Computed values

PBEsol gives Rh2SrSiGe (I4mm, tetragonal) a volume of 18.0 Å^3/atom.
r2SCAN predicts that Al2Ga4N5P (Cm, monoclinic) (at a pressure of 6 GPa) has a longest P bond length in the first coordination shell of 2.208 angstrom and a volumetric strain of -3.267 %.
optB86b-vdW predicts that AlHf2C MAX phase (P6_3/mmc, hexagonal) has a volume of 16.5 Å^3/atom.
HSE06 predicts that HgIn2PbI3Cl (P-1) (P1 order with 47% unlike pairs) (remark: doubtful: it includes the strain energy of another functional's geometry) has a total energy with respect to the Cm configuration with 42% unlike-atom pairs of 7.071 meV per atom.
r²SCAN+rVV10 gives MnLaSbO6 (P312, trigonal) (+2% biaxial strain in (0001), no Poisson relaxation) a largest local spin magnetic moment μ_spin of 2.683 Bohr magnetons, an element-resolved orbital moment for the most magnetic element of -0.019 Bohr magnetons, an energy difference ΔE with respect to the unstrained lattice of 12.94 meV per atom and an avg. in-plane stress (+ = tension) of 7.599 GPa.
LDA predicts that Ca2B2SiO7 (P-42_1m, tetragonal) (+1% [100] uniaxial strain) (remark: doubtful) has a reciprocal of the direction-averaged inverse hole effective mass of 6.223 m₀.
PBEsol gives Ti3SnN (Cmcm) (remark: without LO-TO splitting) a highest-frequency Γ mode without LO–TO splitting of 622 1/cm.
PBEsol predicts that In2Y2Ge2N (I4/mmm, tetragonal) has a formation energy of -0.43 eV/atom.